| crystal | space group | theory | remark | mixing enthalpy with respect to P21 Zr2O2STe and P21 Hf2O2STe [meV atom⁻¹] |
|---|---|---|---|---|
| HfZr3O4S2Te2 | P1 | DFT-r2SCAN | doubtful: it includes the strain energy of another functional's geometry | -1.247 |